Calculated properties

compound; system; functional; remark; result
bare Mo(110); "N atom (in H3N2; bonded to 2 H and N, and to Mo of the surface) of the adsorbed product of the step N2H4 → NHNH2* + H* (N2H4 dissociates at a bond to H), coverage 0.89 per nm²"; PBEsol ΔSCF on r2SCAN+rVV10 geometries; "not checked against measurements; the product may have lower forms"; N 1s core-level shift relative to N bonded to 2 H and one N in gas-phase N2H4 after adding the work function of the adsorbate-free surface -0.74 eV
hydrogen-passivated Si0.5Ge0.5(100)-2×1 surface (one H on each dimer atom); "N atom (in C2H6N; bonded to 2 C, and to Si of the surface) of reacted Sn(NMe2)4 (split into C6H18N3Sn (on Ge) and C2H6N (on Si)), surface coverage 0.82 nm⁻²"; HSE06 ΔSCF on r2SCAN+rVV10 geometries; "not checked against measurements; one random arrangement of the alloy; other products may be lower"; ΔBE(N 1s) relative to N bound to 2 C and Sn in TDMASn vapor -0.66 eV